First-principles data

| crystal | symmetry | case | theory | remark | result |
|---|---|---|---|---|---|
| interstitial N at the coincidence interface of tetragonal MoSi2(110) with TiN(001) | - | one solute atom per 1.06 nm², matched at 6:12 surface cells, rotated by 1.7°, TiN strained by 2.7% and -3.8% | RPBE | the same calculation in r2SCAN missed its lab check; an idealized interface, with no sites tried inside the TiN | change in Griffith work of interfacial separation per solute atom (Rice-Wang, negative if embrittling), solute on the MoSi2 fracture surface -0.73 eV |
| surface-hydroxylated α-Al2O3(0001) with bridge-bonded OH at an areal density of 15.3 nm⁻² | - | band of the Al-O stretch of OH bonded to two Al (one mode per cell) at the reacting site after the step O-H* + O-SiMe2(NMe2)* → (O)2SiMe2* + HNMe2 (earlier: SiMe2(NMe2)2 binds at O-H and loses NMe2 as HNMe2), 1.4 nm² per periodic cell | rev-vdW-DF2 | the product may have lower forms | average bond length for the stretching mode 1.825 angstrom |
| non-crystalline Ga-Zn oxide of metal composition Ga:Zn = 1:1 | - | O atom (bonded to 2 Ga and 1 Zn; to 2 Ga and 2 Zn without the defect; 3.43 Å from the defect) at an O vacancy (charge +2; the missing O was bonded to 2 Ga and 1 Zn; nearest metals Zn at 2.1 Å, Ga at 2.1 Å, Ga at 2.5 Å, Ga at 3.1 Å and Ga at 3.7 Å) | DFT (r2SCAN) | such values missed their lab check; a learned potential made the glass; includes a lasting rearrangement of the glass; the sign means little, as η is near 1 | nuclear quadrupole coupling constant C_Q of ¹⁷O 3.94 MHz; electric field gradient asymmetry parameter 0.91 |
| bare tetragonal SrTiO3(001), TiO2-ended | - | ordered monolayer of the carboxylic acid C11H5F17O2 (R-COOH → RCOO* + H*, R = 1H,1H,2H,2H-perfluorodecyl, H* on a surface anion), 2.2 molecules per nm², 2 per cell | rev-vdW-DF2 | this kind of calculation missed its lab check | monolayer thickness (top atom of the uncoated surface to top atom of the molecules, excluding H) 10.6 angstrom |
| O interstitial defect in amorphous Ga2O3 | - | site in which it sits as a peroxide ion with charge 0, the two O atoms having Ga neighbours at 1.93, 1.95 Å and at 1.93 Å respectively | DFT (r2SCAN) | a learned potential made the glass; not checked against measurements, and a related check on crystals missed; a single hole may be bound too weakly; one site in one model; includes a lasting rearrangement of the glass | trap depth E_c − E_t (0/-) 1.13 eV; trap depth E_c − E_t (-/2-) 1.57 eV; trap level E_t − E_v (-/2-) 0.93 eV |
| clean (-111) surface of monoclinic ZrO2 | - | ordered monolayer of the carboxylic acid C13H23F3O2 (R-COOH → RCOO* + H*, R = 12,12,12-trifluorododecyl, H* on a surface anion), coverage 4.51 molecules nm⁻², 2 per surface cell | rev-vdW-DF2 | this kind of calculation missed its lab check; such tilts were far too large | average angle between the molecular tails and the surface normal 40.5 degrees |
| HZO (HfZrO4) | Pc | N dopant on an O site next to a Ga dopant on a Hf site, ordered alloy, lowest-energy configuration for each charge state | DD-r2SCAN | the supercell may bias an open shell's anisotropy; not checked against measurements | minimum principal component of the elastic dipole tensor, charge state +1, Fermi level at the valence band maximum (positive for expansion) 1.0 eV; second-largest principal value of the elastic dipole tensor P_ij at q = +1 with the Fermi level at the valence band edge (positive sign for expansion) 4.6 eV; highest principal component of the elastic dipole tensor, P_max (charge state +1, Fermi level at the valence band maximum, positive for expansion of the host) 7.5 eV |
| gas-phase dissociative ionization e⁻ + Pt(OH)(dmap) → Pt(OH) + dmap⁺ (rearranged) + 2 e⁻ | - | dmap: 1-dimethylamino-2-propoxo | r2SCAN-D4//ωB97X-D3(BJ) | not checked against measurements | thermodynamic threshold energy at 0 K 8.59 eV |
| wurtzite GaN | P63mc | Be on Ga's site next to Mg on Ga's site, charge -1, spin 1/2, about C1 symmetry, nucleus: Ga with 4 N at 1.94 to 1.96 Å, 1.96 Å from the atom with the most spin | DD-PBE0 on HSE06 geometries | - | C_Q(⁶⁹Ga) 6.66 MHz; spin density integrated over the atom's Voronoi cell -0.006 electrons |
| Si(001)-(2×1):H surface with SB steps of the rebonded type, bare only at the reaction site | - | reaction CH3* + H* → CH4(g) (recombinative desorption) at the two atoms of the upper terrace's last dimer (Si-CH3 and Si-H), in-plane supercell area 4.73 nm² | r2SCAN+rVV10 | not checked against measurements; a bare dimer is flat rather than buckled in some state | energy change of reaction, final state = separated products 1.85 eV; pre-desorption reaction energy (to adsorbed products) 1.72 eV; desorption energy E_des (gaseous product) 0.13 eV |
| fluorine substituting for oxygen in amorphous indium gallium zinc oxide (In:Ga:Zn = 3:1:1) | - | site-averaged value | HSE06 (relaxed in HSE06) | a learned potential made the glass; not checked against measurements; the sites that gave a value needn't be typical; some of the neutral vacancies are shallow in r2SCAN, and may ionise in a larger cell | Fermi level, counted upwards from the conduction band minimum, at which the ion takes two electrons and parts into a neutral O vacancy and a distant ion (charge +1) 0.79 eV |
| CoSi2 | Fm-3m | K migration by the vacancy mechanism, on Si's site, paired with a vacancy of Si | optB86b-vdW on r2SCAN geometries | not checked against measurements; the host rearranges differently round the pair and the lone vacancy | binding energy of the solute–vacancy pair (positive values mean binding) 3.50 eV |